Simulation summary

With TM, we obtain for the (100) surface plane of SnPd2La2 (P4/mbm) (7.8 Å thin film) an electron work function of 2.75 eV.
With r²SCAN+D3(BJ), we obtain for an ultrathin sheet of O3-cobalt dioxide (2 monolayers) an electron work function of 8.02 eV.
Calculations on Zn6AuCoPt8 (Cmmm) with PBEsol (remark: doubtful: it relaxed to a cell whose proportions differ from the given one's by over 8%) yield a magnetization M of 0.13 Bohr magnetons per atom.
Calculations on LaIrZn (Pnma) with r2SCAN yield an electronic DOS in a window of about ±0.4 eV centered on the Fermi energy of 0.505 states/eV per atom.
Calculations on Pb substituting for Hf (site 2 of 2) in Hf3Ti2N5 (I4/mmm) (1 in 15) with PET-OMat-S (machine-learned potential) yield an energy of substitution of 7.61 eV.
Calculations on zircon-type CrEuO4 with HSE06 yield a maximum spin magnetic moment on a single atom of 5.933 Bohr magnetons.
Calculations on the (110) surface plane of WTa2C3 (I4/mmm) (8.8 Å thin film) with r2SCAN yield a surface energy per unit area of 1.50 J/m2.
Calculations on In substituting for Mg in Mg4YPt2 (P42/mnm) (1 in 32) with r2SCAN yield an energy of substitution of -0.21 eV.
Calculations on H8N2ClF (F-43m) with HSE06 yield a crystallographic density D_x of 1.567 g/cm³, a mean nearest-neighbour distance of 1.212 Å, a lattice constant a of 7.268 Å, an average distance between F and its 4 nearest neighbours of 2.113 Å and an average distance between Cl and its 4 nearest neighbours of 2.117 Å.
Calculations on substitutional Ge on the Sb site (site 2 of 2) in Ga6P3AsSb2 (P3m1) (substitution level 1/6) with LDA (remark: doubtful: it includes the strain energy of another functional's geometry) yield an energy of substitution of 0.10 eV.
With SevenNet-l3i5 (machine-learned potential), we obtain for substitutional Pt on the Pd site in Cu13Pd2 (P-1) (substitution level 1/4) an energy of substitution of -0.17 eV.
Calculations on Pd3S8 (R-3) with PBEsol yield an electronic DOS in a window of about ±0.4 eV centered on the Fermi energy of 0.483 states/eV per atom.